DFT results

With SevenNet-0+D3(BJ) (machine-learned potential), we obtain for Sr2SI2 (R-3m) (remark: without LO-TO splitting) a maximum zone-center phonon frequency (no LO-TO splitting) of 204 cm-1.
With LDA, we obtain for Mn6Te5S (R3) (+1.6% uniaxial strain along [11-20], other dimensions held) a largest on-site spin moment of 4.260 μB.
With LDA, we obtain for PtMo2Se2Te4 (P-6m2) a near-Fermi-level density of states (DOS, window half-width ≈ 0.2 eV) of 0.381 states/eV per atom.
Calculations on KCuC2N2 (R-3m) with TASK yield a computed smallest direct gap of 4.171 eV.
With HSE06, we obtain for In2Ge3S3Te3 (R3m) (remark: doubtful: it includes the strain energy of another functional's geometry) a formation energy from the elements of -0.19 eV/atom.
Calculations on ordered Sr0.25Ca0.75Cu (P3m1) with PBEsol (remark: without LO-TO splitting) yield a maximum zone-center phonon frequency (no LO-TO splitting) of 214 cm-1.
Calculations on intermetallic Ag7Cu3 (C2/m) with MACE-MPA-0 (machine-learned potential) yield a volume per atom of 16.3 A^3/atom.
With PBEsol, we obtain for the barium tungsten gallium oxide Ba2WGaO6 (Fm-3m) a formation energy from the elements of -2.51 eV/atom.
Calculations on Sn6Si3C (I-4m2) with LAK (remark: doubtful) yield a near-Fermi-level density of states (DOS, window half-width ≈ 0.2 eV) of 0.179 states/eV per atom.
With MS1, we obtain for the silver gallium telluride Ag3GaTe4 (I-42m) (remark: doubtful: it includes the strain energy of another functional's geometry) a formation energy from the elements of -0.13 eV/atom.
Calculations on intermetallic Ta3W2Co (Cmmm) (in the unit cell of Ta3W2Mo) with r²SCAN yield a near-Fermi-level density of states (DOS, window half-width ≈ 0.4 eV) of 0.670 states/eV per atom, a spin polarization near the Fermi level of 22.52 % and a largest on-site spin moment of 1.577 μB.
Calculations on CuZrPO5 (C2/c) with DD-RSH-CAM yield a computed smallest direct gap of 5.621 eV.